## wurtzite indium nitride in P63mc, No. 186, W_In, q = +3, defect density 1×10²⁰ cm⁻³, RTA at 300 K, without phonon-carrier scattering
HSE06 (partly with r2SCAN force constants) + T-matrix and Boltzmann transport results
remark: the same calculation in r2SCAN missed its lab check on dopants that give free carriers; the defect's scattering is probably a little low; from a small supercell, whose images affect the defect strongly
ν at 50% cumulative κ_L: 1.4 THz
phonon mean free path Λ corresponding to a normalized cumulative thermal conductivity of 50%: 550 nm